Computed values

compound; symmetry; case; method; result
NbHf; No. 11; -; r²SCAN; "Fermi-level density of states g(E_F) in the presence of SOC 1.32 per eV per atom; cohesive energy E_c including the spin-orbit interaction 6.12 eV atom⁻¹"
AuCuZr; No. 107; -; r²SCAN; formation energy per atom -0.39 eV atom⁻¹
NpSr₂Cs₃Se₆; No. 12; -; r2SCAN+rVV10; "calculated min. direct gap 0.70 eV; calculated E_gap with SO coupling 0.59 eV"
GaMnLa₃S₇; No. 173; -; r²SCAN; "in-plane (ab) electron effective mass 11 m_0; conduction-band effective mass along c 2.4 m_0"
NaHAt; No. 2; -; r2SCAN shifted to the HSE06 gap+SOC; "photon energy at which the direct absorption coefficient reaches 1 μm⁻¹ 3.42 eV; calculated optical absorption onset relative to E_g 0.02 eV; photon energy at which the direct absorption coefficient reaches 10 μm⁻¹ 4.03 eV; direct-transition absorption coefficient α(589 nm) 0.00 per μm; ideal solar cell efficiency η (thickness L = 0.5 μm, direct absorption) 1.6 %"
SnGa₄Rh₅; No. 123; 119Sn Mössbauer spectroscopy; r²SCAN; "Sn isomer shift δ (vs. CaSnO₃ or SnO₂) 1.59 mm/s; quadrupolar splitting for Sn 0.95 mm/s; V_zz(Sn) -11.4 ×10²¹ V/m²; electric field gradient asymmetry η at the tin nucleus 0.00"
Mg₃K₂SiAs₄; No. 21; -; r2SCAN+rVV10; "b-axis hole effective mass 0.42 m_0; hole effective mass along a 0.89 m_0; hole effective mass along [001] 1.6 m_0"
Y5Si2Bi; I4/mcm; -; r²SCAN; "yttrium 4d occupation number per atom 2.1; mean energy of the filled yttrium 4d states measured from the Fermi level -1.84 eV; silicon 3p occupation number per atom 3.2; mean energy of the filled silicon 3p states measured from the Fermi level -2.24 eV; bismuth 6s occupation number per atom 1.6; mean energy of the filled bismuth 6s states measured from the Fermi level -11.47 eV"
KLi4AlO4; P21/c; -; r²SCAN; volume 10.9 Å3/atom
Na₂V₃O₁₃P₂; No. 56; -; r2SCAN+U; formation energy per atom -2.47 eV atom⁻¹
NbBa₂TlO₆; No. 87; -; r²SCAN; "E above hull 0.0 meV per atom; cohesive energy 5.57 eV atom⁻¹; crystal density 7.42 g/cm³; ΔH_f (incl. SOC) -2.595 eV atom⁻¹"
Y8Ge3SeS4; R-3m; -; r²SCAN; "lightness (L*) 64; a* 1; b* coordinate in CIELAB colour space 2; chroma in the CIE L*a*b* colour space 2"
Ca4PdN; C2/c; -; r²SCAN; "elastic tensor component C44 19.7 GPa; elastic tensor component C55 31.3 GPa; elastic tensor component C66 15.4 GPa; elastic tensor component C15 2.2 GPa; elastic tensor component C25 4.8 GPa; elastic tensor component C35 -7.3 GPa"
FeSrF₄; No. 15; -; r2SCAN+U shifted to the HSE06 gap; "n (λ = 589 nm, E nearly ⊥ ab) 1.50; index of refraction along b at a wavelength of 589 nm 1.50; refractive index at 589 nm for light polarized at 9° to a 1.52"
Pt₃CoTe₈; No. 12; -; r2SCAN+rVV10; "Im ε_inter at ħω = 0.5 eV 20; Im ε_inter at ħω = 0.75 eV 33; Im ε_inter at ħω = 1 eV 34; Im ε_inter at ħω = 1.25 eV 32; Im ε_inter at ħω = 1.5 eV 32; Im ε_inter at ħω = 2 eV 27"
Mg₂₃Y₆Si; No. 225; -; r²SCAN; "unscreened Drude plasma energy 2.57 eV; energy of the lowest-lying plasmon 11.41 eV; −ε_1/ε_2 at 633 nm 0.41; solar absorptance of an opaque sample 30 %; visible light transmittance of a 10 nm film 20 %; interband ε_2 averaged over 800–2500 nm 60"